Ru-for-Si substitution at the Si-terminated CoSi2(111)/Ta-terminated TaN(0001) (WC-type) CSL interface, lowest-energy site, one solute atom per 0.86 nm², 7:12 surface unit cell match, twist angle 10.9°, TaN strain -2.2% and -2.2%; r2SCAN (remark: an idealized interface, with no sites tried inside the TaN); distance between the ruthenium solute and its closest silicon neighbor 2.37 Å; distance between the ruthenium solute and its closest cobalt neighbor 2.71 Å; Bader partial charge of the Ru impurity atom -0.57 e; Hirshfeld magnetic moment on the Ru solute atom 0.00 Bohr magnetons; ruthenium solute atomic volume from Voronoi analysis 12.6 Å^3
α-cristobalite SiO2(101) with 4.9 single silanols per nm², Br atom (in a molecule with no bond to the surface; bonded to 3 F) of intact adsorbed BrF3, coverage 0.61 per nm²; r2SCAN ΔSCF on r2SCAN+rVV10 geometries (remark: its lab check passed, but had no case like this; less sure, as electrons probably drifted into a level that the hole pulls down); Br 3d5/2 core ionization energy (relative to the vacuum level of the surface with no adsorbate, calibrated using one experimental peak) 80.60 eV
reaction AlH3(N(CH3)3)* → AlH3* + N(CH3)3* on Ru(0001) precovered with 2.5 acac per nm², 1.59 nm² cell, acac: acetylacetonate; rev-vdW-DF2 (remark: this method missed its lab check on clean surfaces' barriers; the barrier may be too high, as the path starts above the reactants' lowest state; only an estimate, as no saddle converged; the clean surface's cell may differ in width); difference in gas-referenced transition-state energy between the covered and clean surfaces (covered − clean) 1.64 eV
amorphous oxide of In and Zn in the atomic ratio 1:2, O atom (bonded to 1 In and 3 Zn; 3.55 Å from the defect) at an O vacancy holding one H (charge +1; as H on metal; the missing O was bonded to 4 Zn; nearest metals Zn at 1.9 Å, Zn at 1.9 Å, Zn at 2.0 Å, Zn at 2.5 Å and Zn at 3.5 Å); HSE06 on r2SCAN geometries (remark: such values missed their lab check; a learned potential made the glass); ¹⁷O quadrupolar coupling constant C_Q 3.56 MHz
amorphous In-Zn oxide (In:Zn = 2:1), In atom (bonded to 5 O; 2.43 Å from the defect) at an O vacancy (charge +2; the missing O was bonded to 4 In and 1 Zn; nearest metals Zn at 2.3 Å, In at 2.4 Å, In at 2.4 Å, In at 2.5 Å and In at 2.8 Å); HSE06 on r2SCAN geometries (remark: such values missed their lab check, which had only other elements; a learned potential made the glass; includes a lasting rearrangement of the glass; the sign means little, as η is near 1); quadrupole coupling constant C_Q of ¹¹⁵In -309 MHz
amorphous In-Ga oxide (In:Ga = 1:5), O atom (bonded to 3 Ga at 1.88 to 1.91 Å) (the lower in coupling of 2 such), defect-free, quenched sample 5; r2SCAN (remark: such values missed their lab check; a learned potential made the glass); ¹⁷O quadrupolar coupling constant C_Q 5.84 MHz; electric-field-gradient (EFG) asymmetry η 0.21
4H-silicon carbide (P6_3mc, hexagonal), pair made of substitutional B on the C site and substitutional Mg on the Si site (BC–MgSi), quasi-cubic (k) C and Si sites, total magnetic moment 0 μ_B for q = -1 and 1 μ_B for q = -2, metastable configuration for q = -1; r2SCAN + one-dimensional multiphonon theory with HSE06 coupling (remark: other routes probably dominate; such values missed their lab check badly, and real capture can be far faster); electron capture cross-section σn at room temperature via direct multiphonon emission, defect charge q = -1 before capture 7e-20 cm²
amorphous HfO2 with 6.7 OH groups/nm², surface Hf atom (bonded to 6 O, and to N of the adsorbate; 3.0 Å below the adsorbate-free surface's top heavy atom) beside the adsorbed product of the step O-H* + ZrCp(NMe2)3 → O-Zr(C5H5)(NMe2)2* + HNMe2, θ = 0.84 nm⁻²; HSE06 ΔSCF on r2SCAN+rVV10 geometries (remark: its lab check passed, but had no case like this; one small patch, and a learned potential made the glass; its calibration, in a metal, may not carry over; the product may have lower forms; less sure for a transition metal in a compound); Hf 4f7/2 core ionization energy (relative to the vacuum level of the surface with no adsorbate, calibrated using one experimental peak) 20.92 eV
bare Ta(110) slab, F atom (in F4W; bonded to W, and to Ta of the surface; one of 3 alike) of reacted WF6 (split into F4W (on Ta) and 2 × F (on Ta)), θ = 0.81 nm⁻²; r2SCAN ΔSCF on r2SCAN+rVV10 geometries (remark: its lab check passed, but had no case like this; other products may be lower); F 1s binding energy (referenced to the Fermi level, calibrated to one measured line) 685.29 eV
amorphous Ga-Zn oxide (Ga:Zn = 1:5), Zn atom (bonded to 4 O; 3.86 Å from the defect) at interstitial H (charge -1; as H on metal; nearest metals Zn at 1.6 Å, Ga at 1.7 Å, Ga at 3.1 Å, Zn at 3.2 Å and Zn at 3.4 Å); r2SCAN (remark: not checked against measurements; a learned potential made the glass; usually not the lowest form at this charge; without the cell's charged background, about 0.2 eV higher per unit of positive charge; with the core hole its sign may differ); Zn 1s binding energy shift in the initial-state approximation, relative to the Zn mean in the pristine film -0.15 eV; Zn 1s BE shift (initial state only, same atom, defective minus pristine) -0.01 eV
wurtzite AlN (P63mc), Be on Al's site, net spin 1 μB at charge 0 and 0 μB at charge -1; r2SCAN + one-dimensional multiphonon theory with HSE06 coupling (remark: from an extrapolated curve; near or past the s-wave limit, so it only shows fast capture; such values missed their lab check badly, and real capture can be far faster); σp (direct multiphonon, 300 K, q = -1) 7.6e-13 cm²
interstitial O2 molecule in a-GaZnO with Ga:Zn = 1:1, mean over sites beside voids; r2SCAN (remark: a learned potential made the glass; not checked against measurements; it may sooner change its charge at most sites; a lower hop is often missed; one hop doesn't show how mobile it is); lowest single-hop diffusion barrier for O2 (q = 0) 1.20 eV
a bilayer of H-WSTe (S-W-Te from the bottom) in AbA CbC stacking, sites lettered from the bottom, anions in capitals; HSE06 on r2SCAN+rVV10 geometries (remark: not checked against measurements); calculated bandgap 0.35 eV
amorphous oxide of In and Zn in the atomic ratio 5:1, O atom (bonded to 2 In and 2 Zn; 3.49 Å from the defect) at interstitial H (charge +1; as a hydroxyl; nearest metals Zn at 2.3 Å, Zn at 2.3 Å, In at 2.5 Å, In at 2.6 Å and In at 2.7 Å); HSE06 on r2SCAN geometries (remark: such values missed their lab check; a learned potential made the glass); ¹⁷O quadrupolar coupling constant C_Q 4.04 MHz
surface obtained by adding 18.9 F atoms per nm² to bare Al(100), recoil ejection of F from the surface, F atom 0.01 Å below the topmost atom, with 1 F-Al bond to the surface, 9.075 eV recoil along the outward surface normal, 1.27 nm² cell, 0 K, single trajectory; r2SCAN molecular dynamics; fluorine height increase Δh at 5.75 fs 0.54 Å; fluorine height increase Δh at 12.21 fs 1.07 Å; fluorine height increase Δh at 18.4 fs 1.50 Å; fluorine height increase Δh at 27.13 fs 2.01 Å; fluorine height increase Δh at 37.36 fs 2.51 Å; fluorine height increase Δh at 50.8 fs 3.07 Å
Mo(110)-(2×1) with 0.5 ML of O in threefold hollow sites, surface Mo atom (bonded to O and 10 Mo, and to O of the adsorbate; 1.2 Å below the adsorbate-free surface's top heavy atom; one of 2 alike) beside intact adsorbed MoOCl4, θ = 0.89 nm⁻²; RPBE ΔSCF on r2SCAN+rVV10 geometries (remark: its lab check passed, but had no case like this; partly dissociated, with a bond stretched by over 18%; at best metastable, as a reacted form is lower); Mo 3d5/2 binding energy (referenced to the Fermi level, calibrated to one measured line) 228.14 eV; Mo 3d5/2 chemical shift referenced to the substrate's own Mo 3d5/2 line 0.25 eV
monoclinic Hf0.5Zr0.5O2, space group P21/c, with Ge on 6.25% and Ti on 6.25% of cation sites, stress-free, Hf14Zr14Ge2Ti2O64 SQS supercell, one configuration; HSE06 on r2SCAN+rVV10 geometries (remark: not checked against measurements); relative energy with respect to the ferroelectric Pca2_1 phase -55.5 meV per formula unit
h-boron nitride, pair made of substitutional Al on the B site and antisite N on the B sublattice (AlB–NB), at the measured lattice, charge -1, spin 1/2, about C1 symmetry, nucleus: N with 2 B at 1.41 to 1.42 Å and 1 Al at 1.80 Å, 3.6 Å from the atom with the most spin; PBEsol on HSE06 geometries (remark: this charge is never the stable one; a lower, rearranged state exists); ¹⁴N isotropic hyperfine coupling constant 3.55 MHz; ¹⁴N dipolar HFCC A_dip (A∥ = A_iso + 2A_dip) 0.50 MHz; CQ(¹⁴N) -1.70 MHz; ∫(ρ↑ − ρ↓) dV over the atom's Voronoi cell 0.009 electrons
a-In–Ga–Zn–O with cation ratio In:Ga:Zn = 1:3:6, Zn atom (bonded to 4 O; 3.90 Å from the defect) at an O vacancy with one H 2.9 Å away (charge -1; as H on metal; the missing O was bonded to 1 Ga and 3 Zn; the metals nearest to the vacant site are Zn at 1.7 Å, Ga at 1.7 Å, Zn at 1.7 Å, Zn at 2.6 Å and Zn at 2.9 Å); r2SCAN (remark: not checked against measurements; a learned potential made the glass; metals trap two of the electrons, and in HSE06 such forms are almost never as stable as charge +1; without the cell's charged background, about 0.2 eV higher per unit of positive charge; with the core hole its sign may differ); Zn 1s binding energy shift in the initial-state approximation, relative to the Zn mean in the pristine film -0.28 eV; Zn 1s BE shift (initial state only, same atom, defective minus pristine) 0.00 eV
CoSi2 (Fm-3m), cleavage through a sheet of Nb on Co sites in the (111) plane, fluorite-type structure, 2.05 Nb per nm² or 1 per 4 primitive cells of the plane, neutral cell, cut between atomic planes 1.53 Å apart, with Si outermost on both sides; r2SCAN+rVV10 on r2SCAN geometries (remark: not checked against measurements); change in relaxed ideal work of fracture per Nb atom (energy at the new surface minus that in the bulk, negative if embrittling) -1.29 eV; relative change in relaxed W_sep vs. the pure crystal -11.0 %; relaxed cleavage energy (sum over both faces) 3.42 J/m2
F-terminated m-ZrO2(-111) (18.0 F nm⁻²), ligand transfer F* + SnCl4 → Cl* + SnFCl3, which hands Cl to a top Zr atom (originally bonded to 5 F and 3 O), 1.33 nm² slab cell; r2SCAN+rVV10 (remark: this method missed its lab check on barriers; a higher saddle may lie on the way; a more strongly bound state lies off this path; the ligand ends on another atom; the saddle may be that of another motion; the starting site has a lower form; the surface is metastable, as it has a lower form); effective activation energy Ea,eff (largest uphill climb from any state to a later one, desorption included) 1.21 eV
(Ta, N) co-substituted perovskite SrZrO3 (1 Ta on Zr sites and 1 N on O sites per 8 formula units), zero-stress geometry in P1, lowest-energy atomic arrangement found, axes chosen so that apc ≤ bpc ≤ cpc; LDA (remark: the same calculation in PBEsol on the r2SCAN+rVV10 structure missed its lab check); a-axis high-frequency permittivity ε∞ 4.77; high-frequency dielectric constant along b 4.79; optical dielectric constant along the c axis 5.02
(0001) surface of cobalt carrying 1.2 F per nm² on the terrace, etch step *Co + *F → CoF(g) (the Co is an adatom, and takes F from the terrace), 0.84 nm² slab cell; rev-vdW-DF2//r2SCAN+rVV10 (remark: not checked against measurements; the open-shell product is less sure); effective activation energy Ea,eff (largest uphill climb from any state to a later one, desorption included) 3.55 eV
Pca2₁ ZrO2 with 6.25% In on cation sites, compensated by vacancies on 1.56% of O sites, lattice-matched to the polar phase's (111) plane under 0% biaxial strain, own minimum-energy orientation, cation disorder from a single Zr30In2O63 SQS; PBEsol (remark: not checked against measurements); shortest pseudocubic lattice parameter 5.059 Å; length of the middle pseudocubic axis 5.085 Å; longest edge of the pseudocubic cell 5.265 Å
fluorinated anatase TiO2(101), with 10.3 F per nm², reaction Ti* + 4 F* + 3 H(Me2amd)(g) → Ti vacancy + TiF(Me2amd)3(g) + 3 HF(g) (Me2amd = N,N'-dimethylacetamidinate) at a top Ti atom (originally bonded to 4 O and 2 F), 1.16 nm² slab cell; rev-vdW-DF2//r2SCAN+rVV10 (remark: r2SCAN+rVV10 missed its lab check on which materials etch); energy of the overall reaction per atom removed 4.71 eV
initially bare W(110), then modified (added Cl: 7.1 per nm²), recoil ejection of WCl from the surface, kick along the outward normal to the group WCl as a whole with ligands that it shared with its neighbours, which has 10 W-W, 1 W-Cl and 2 Cl-W bonds to the surface and whose W lies 1.93 Å below the highest atom, 0.85 nm² cell at 0 K; r2SCAN+rVV10 on r2SCAN geometries (remark: the same calculation in r2SCAN missed its lab check on differences between elements' cohesive energies); energy to remove a neutral WCl fragment to infinity without any relaxation 10.97 eV
magnesium oxide (MgO), pair made of substitutional Al on the Mg site and a H interstitial (Al_Mg–H_i), charge +1, spin 1/2, about Cs symmetry, nucleus: Mg with 1 H at 1.84 Å and 6 O at 2.03 to 2.43 Å, 1.84 Å from the atom with the most spin; PBEsol on HSE06 geometries (remark: this charge is never the stable one); magnesium-25 quadrupole coupling constant eQV_zz/h 3.60 MHz; ∫(ρ↑ − ρ↓) dV over the atom's Voronoi cell 0.005 electrons
platinum dialuminide (PtAl2) (Fm-3m, cubic), Au diffusing by the vacancy mechanism, Al-site substitutional–vacancy pair, vacancy also on the Al site; optB86b-vdW on r2SCAN geometries (remark: not checked against measurements; an upper bound; activation energies built on it missed their lab check); migration energy for three-dimensional diffusion 0.84 eV; highest saddle-point energy for solute jumps, relative to the most stable solute–vacancy pair 0.61 eV
InF3(01-12), ligand transfer F* + SiCl(CH3)3 → Cl* + SiF(CH3)3, which hands Cl to a top In atom (originally bonded to 6 F), 1.17 nm² slab cell; ωB97M-V//r2SCAN+rVV10 (remark: not checked against measurements); energy of adsorption before the reaction step (negative if bound) -0.46 eV; ΔE (separated reactants → separated products) -0.71 eV; energy change from the separated reactants to the products as adsorbed, desorption not included -1.30 eV; energy of the desorbed gaseous product relative to its adsorbed state 0.58 eV
pre-reaction complex of the gas-phase ligand exchange MoH(O)2Br + BH3 → MoH2(O)2 + BH2Br, singlet state; PBE0-D3(BJ)//ωB97X-D3(BJ) (remark: not checked against measurements); enthalpy at 298 K with respect to the infinitely separated reactants -158.9 kJ/mol
rhombohedral lanthanum aluminate, pair made of substitutional N on the O site and a H interstitial (N_O–H_i), lowest formation energy configuration for each q; HSE06 (remark: rough, as the host's stress is far from linear; the pair may not be bound; not checked against measurements); lowest principal elastic dipole moment at charge -2 and EF = Ev (positive sign: defect expands the lattice) 2.2 eV; middle eigenvalue of the elastic dipole tensor, charge state -2, EF at the valence band maximum (positive for lattice expansion) 14.5 eV; maximum eigenvalue of the elastic dipole tensor Pij for q = -2 and EF = E_VBM (positive = expansive) 20.5 eV
wet-etch step in which H3PO4 in water breaks the Hf-O bond of the HfO2 cluster model Hf(OH)2F-OHf(OH)3, 1 M etchant, 3 more waters treated explicitly, bond from the metal to the incoming group forms first; r2SCAN-D4/SMD//B3LYP-D4 (remark: this method missed its lab check; the change with temperature is unreliable; the metal has fewer neighbors than in many solids, so may react far more easily than its film; the metal may hold too few waters; ωB97M-V's barriers on metals are below measured ones; forms with a further bridge, which can be much lower, were left out); log10 of the reaction rate per bond in 1/s from the Eyring equation at 80 °C with 1 M etchant 6.1; log10 of the reaction rate per bond in 1/s from the Eyring equation at 160 °C with 1 M etchant 7.0